We ran PBEsol ΔSCF on r2SCAN+rVV10 geometries on an Al atom (bonded to O and 2 C, and to O of the surface) of intact adsorbed AlMe2(OiPr) on Ru(0001), with a quarter layer of O in hcp hollows (2×2) (coverage 0.99 per nm²) (remark: not checked against measurements) and found that its core-level Al 2p3/2 binding-energy shift (relative to Al bonded to O and 2 C in gaseous AlMe2(OiPr), after adding the adsorbate-free surface's work function) is -1.56 eV. We ran transition-state theory on ωB97M-V//r2SCAN+rVV10 on butanethiol adsorbed on α-cristobalite SiO2(101) with 4.9 OCH3 per nm² (1.63 nm² cell) (remark: not checked against measurements) and found that its log10 of the first-order rate constant for molecular desorption in s⁻¹ at 150 °C is 11.9 and its log10 of the first-order rate constant for molecular desorption in s⁻¹ at 250 °C is 12.9. When an O atom (bonded to 2 Ga and 1 Zn at 1.83 to 1.89 Å) in a-InGaZnO4 at a low density of 5.24 g/cm³ (defect-free, quenched sample 6) is calculated with HSE06 on r2SCAN geometries (remark: such values missed their lab check; a learned potential made the glass), the ¹⁷O quadrupolar coupling constant C_Q is 5.93 MHz. When Al(C2H5)3(ads) → Al(C2H5)2(ads) + C2H5(ads) on θ-CuAl2(001) (Al termination, C2H5 precoverage 4.1 nm⁻²) (1.46 nm² cell) is calculated with harmonic transition-state theory on RPBE//rev-vdW-DF2 (remark: the surface itself rearranges; the layer rearranges into a higher form than its reference, and a lower one may exist; getting through the layer probably has a higher barrier; may be too fast, as any rise to the separated fragments isn't counted; the reactant is unbound in this method, so this means little), the log10 of the forward rate coefficient in s⁻¹ at 200 °C is -4.9, the log10 of the forward rate coefficient in s⁻¹ at 300 °C is -2.2 and the log10 of the forward rate coefficient in s⁻¹ at 400 °C is -0.3.